TaMoSe2Te2 (P1), phosphorus atom occupying a selenium lattice site (site 3 of 4), 1 in 8 by PBE (remark: doubtful) => density of electronic states g(E) within roughly 0.4 eV on either side of the Fermi level 0.540 states/eV per atom
Si2CGe (R3m), neutral germanium antisite on the silicon site (site 3 of 4), 32-atom cell by PBE+D3 => density of electronic states g(E) within roughly 0.4 eV on either side of the Fermi level 0.158 states/eV per atom
NbMoCN (R3m), oxygen atom occupying a nitrogen lattice site, 25% O by RPBE+U => density of electronic states g(E) within roughly 0.4 eV on either side of the Fermi level 0.397 states/eV per atom
CaFe2PAs (I4mm), neutral arsenic antisite on the phosphorus site, 25-atom cell by PBEsol => density of electronic states g(E) within roughly 0.4 eV on either side of the Fermi level 0.561 states/eV per atom
HfNb5N6 (P-6m2) by r2SCAN => density of electronic states g(E) within roughly 0.4 eV on either side of the Fermi level 0.220 states/eV per atom
Fe (Cmcm), Co substituting for Fe, under +1.5% of biaxial strain in the (10-10) plane, 12.5% Co by MS2 (remark: doubtful) => density of electronic states g(E) within roughly 0.4 eV on either side of the Fermi level 1.441 states/eV per atom
Y2AlSi2 (C2/m), zinc atom occupying a silicon lattice site, 1 in 14 by r²SCAN+SOC => density of electronic states g(E) within roughly 0.4 eV on either side of the Fermi level 0.448 states/eV per atom
Ti2SiGe (P2/m), neutral germanium vacancy, 24-atom cell by LDA => density of electronic states g(E) within roughly 0.4 eV on either side of the Fermi level 0.756 states/eV per atom
SrZrAs2 (R-3m), neutral zirconium vacancy, 28-atom cell by LDA => density of electronic states g(E) within roughly 0.4 eV on either side of the Fermi level 0.413 states/eV per atom
HfWSn2Si4O16 (P-4m2) by SCAN => density of electronic states g(E) within roughly 0.4 eV on either side of the Fermi level 0.178 states/eV per atom
Hf2Zr2C3N (R-3m), neutral C vacancy (next to 6 Zr), 32-atom cell by PBEsol => density of electronic states g(E) within roughly 0.4 eV on either side of the Fermi level 0.220 states/eV per atom
Nb4AsP3 (Pmm2), neutral niobium vacancy (site 1 of 4), 32-atom cell by r2SCAN => density of electronic states g(E) within roughly 0.4 eV on either side of the Fermi level 0.422 states/eV per atom
Ni3Al5 (P4/mmm) by PBEsol => density of electronic states g(E) within roughly 0.4 eV on either side of the Fermi level 0.312 states/eV per atom, VRH shear modulus G 54.08 GPa, aggregate Young's modulus Y (VRH) 143.9 GPa, elastic constant C11 226.2 GPa, elastic constant C12 71.57 GPa, elastic constant C13 131.2 GPa
IrMoO5 (Amm2), neutral oxygen vacancy (next to 1 Ir and 2 Mo), 28-atom cell by PBE => density of electronic states g(E) within roughly 0.4 eV on either side of the Fermi level 0.308 states/eV per atom
In2NAs (R3m), neutral indium vacancy (3-fold site), under -2% of biaxial strain in the (0001) plane (on the ordered crystal's own axes), 28-atom cell by PBE+D3 => density of electronic states g(E) within roughly 0.4 eV on either side of the Fermi level 0.229 states/eV per atom
NbWSSe3 (P3m1), neutral selenium vacancy (site 1 of 3), 24-atom cell by vdW-DF2 (remark: doubtful) => density of electronic states g(E) within roughly 0.4 eV on either side of the Fermi level 0.255 states/eV per atom
A15 Cr3Si by PBEsol => density of electronic states g(E) within roughly 0.4 eV on either side of the Fermi level 0.689 states/eV per atom
IrCu6Al (R-3m), tin atom occupying an aluminum lattice site, 1 in 4 by SCAN => density of electronic states g(E) within roughly 0.4 eV on either side of the Fermi level 0.480 states/eV per atom
Nb2TaMoS4Se4, atomically thin sheet by PBE => density of electronic states g(E) within roughly 0.4 eV on either side of the Fermi level 0.579 states/eV per atom, mixing energy relative to isostructural NbMoS2Se2 and NbTaS2Se2 sheets 2.836 meV per atom
W2Re2S7Se (Pm) by optB88-vdW => density of electronic states g(E) within roughly 0.4 eV on either side of the Fermi level 0.389 states/eV per atom
Pd2Si (P31m) by LDA => density of electronic states g(E) within roughly 0.4 eV on either side of the Fermi level 0.199 states/eV per atom
FePt2Ni (P4/mmm), Cu substituting for Fe, 25% Cu by PW91 => density of electronic states g(E) within roughly 0.4 eV on either side of the Fermi level 0.858 states/eV per atom, spin polarisation of the electronic states near the Fermi level -33.52 %, total spin moment per cell 15.19 Bohr magnetons, maximum local spin moment 3.177 Bohr magnetons
Sn2S2SeTe (P3m1), bromine atom occupying a tellurium lattice site, under -2% of biaxial strain in the (0001) plane (on the ordered crystal's own axes), 1 in 4 by PBE+D3(BJ) => density of electronic states g(E) within roughly 0.4 eV on either side of the Fermi level 0.282 states/eV per atom
Ta2Se (P4/nmm) by r²SCAN+D3(BJ) => density of electronic states g(E) within roughly 0.4 eV on either side of the Fermi level 0.511 states/eV per atom